Ti-Ta-Al compound TiTaAl2 [P4/mmm] by DFT (LDA) (remark: without LO-TO splitting) -> top optical phonon 317 cm-1
hcp Cd, at p = 3 GPa by PET-OMat-S (machine-learned potential) (remark: without LO-TO splitting) -> top optical phonon 141 cm-1